We ran perturbation theory (r²SCAN) on Tl2Cu2SnTe4 in Fmm2 and found that its electronic permittivity, as AMSET was given it is 16.3.

When rutile GeO2 in P42/mnm is calculated with perturbation theory (r²SCAN), the electronic permittivity, as AMSET was given it is 4.0.

When LiGeSbTe3 in P3m1 is calculated with perturbation theory (r²SCAN), the electronic permittivity, as AMSET was given it is 24.3.

We ran perturbation theory (r²SCAN) on Zn3TeSe2 in #9 and found that its electronic permittivity, as AMSET was given it is 7.0.

When SrTa8O14 in #55 is calculated with perturbation theory (r²SCAN), the electronic permittivity, as AMSET was given it is 8.6.

When SrGa2As2 in #10 is calculated with perturbation theory (r²SCAN), the electronic permittivity, as AMSET was given it is 11.6.

When corundum-type In2O3 in #167 is calculated with perturbation theory (r²SCAN), the electronic permittivity, as AMSET was given it is 4.5.

We ran perturbation theory (r²SCAN) on shirokshinite (K0.5Na0.5MgSi2O5F) and found that its electronic permittivity, as AMSET was given it is 2.4.